Calculated properties

Crystal	Space group	Theory	Calculated E_g^dir (with SOC) [eV]
Ag2HgSnBr6	R3	r2SCAN+rVV10	1.70